We ran DFT-r2SCAN on Ca4In2Ga (space group R-3m, no. 166) and found that its ω_p is 2.67 eV, its Fermi-surface rms average of v_F is 3.99 ×10⁵ m/s, its electrical resistivity times electron MFP is 30.2 ×10⁻¹⁶ Ω m², its lowest plasma frequency ω_p is 2.34 eV, its largest principal plasma frequency is 2.81 eV and its ρλ product along the best axis is 26.5 ×10⁻¹⁶ Ω m².

When Ba3ScB9O18 (space group P63/m, no. 176) is calculated with r²SCAN shifted to the HSE06 gap, the static index of refraction (electronic only) is 1.67, the ε_inf is 2.79, the n(589 nm) is 1.69, the long-wavelength Δn is 0.081, the birefringence value (Δn) at λ = 589 nm is 0.083 and the Abbe number is 70.

When KNi4(PO4)3 (space group Pnnm, no. 58) is calculated with r²SCAN+U, the electron effective mass m_e* along the c direction is 9.3 m_e and the electron effective mass along [100] is 13 m_e.

We ran r²SCAN+rVV10 on NpHfS4 (space group C2/m, no. 12) and found that its V/N is 25 Å³ per atom.

When Na4Y3NpSe8 (space group R-3m, no. 166) is calculated with r²SCAN+rVV10 shifted to the HSE06 gap, the static index of refraction (electronic only) is 2.37, the ε_inf is 5.60, the n(589 nm) is 2.62, the long-wavelength Δn is 0.202, the birefringence value (Δn) at λ = 589 nm is 0.418 and the E_onset (direct absorption, α = 1/μm) is 2.03 eV.

We ran r²SCAN+rVV10 on BaBi2S4 (space group Cc, no. 9) and found that its calculated bandgap is 2.1 eV.

We ran DFT-r2SCAN on Ni5Si3 (space group C2/c) and found that its CIE 1976 lightness is 77, its a* is 0.00, its CIELAB b* is 13 and its chroma (C*_ab) is 13.

When Sc3Ir5Si2 (space group P4/mbm, no. 127) is calculated with DFT-r2SCAN, the number of 3d electrons per scandium atom in filled states is 1.8, the normalized first moment of the occupied Sc 3d projected density of states about E_F is -2.60 eV, the number of 5d electrons per iridium atom in filled states is 8.1, the normalized first moment of the occupied Ir 5d projected density of states about E_F is -3.20 eV, the number of 3p electrons per silicon atom in filled states is 2.8 and the normalized first moment of the occupied Si 3p projected density of states about E_F is -5.28 eV.